DFT results

| Formula | Space group | Theory | Volume [Å³ per atom] |
|---|---|---|---|
| BaI2 | Pnma | GGA-PBE | 51 |
| Eu2TeBr2 | P-3m1 | r2SCAN+rVV10 | 34 |
| nickel tetrafluoride | #64 | r2SCAN meta-GGA | 11 |
| K2NaZn3P3 | P-6m2 | HSE06 hybrid DFT | 23 |
| Bi$_2$Sr$_2$Ba | #164 | r2SCAN meta-GGA | 45 |
| Ge$_2$Sb$_2$Te$_3$Se$_2$ | #164 | r2SCAN+D4 | 28 |
| Ta$_3$MnO$_6$ | #193 | GGA-PBE | 13 |
| TiFeCs$_2$O$_4$ | #82 | GGA-PBE | 19 |
| CuTi$_2$ | #140 | GGA-PBE | 16 |
| MgPdCuAu | P4/nmm | r2SCAN meta-GGA | 15 |
| OsTaGe | #62 | r2SCAN meta-GGA | 15 |
| MoBrCl3 | P-1 | r2SCAN+U+rVV10 | 26 |